Calculated properties

We ran rev-vdW-DF2//r2SCAN+rVV10 on WF6/wz-ZnO(10-10) (clean) (coverage 0.75 per nm², intact) (remark: not checked against measurements; a bond of the surface opens) and found that its binding energy to the surface (negative if bound) is -1.55 eV.
When TaCl5 on clean Si(100)-p(2×2) with buckled dimers (coverage 0.85 per nm², intact) is calculated with rev-vdW-DF2//r2SCAN+rVV10 (remark: the same calculation in r2SCAN+rVV10 missed its lab check; partly dissociated, with a bond stretched by over 18%; at best metastable, as a reacted form is lower in r2SCAN+rVV10), the binding energy to the surface (negative if bound) is -2.02 eV.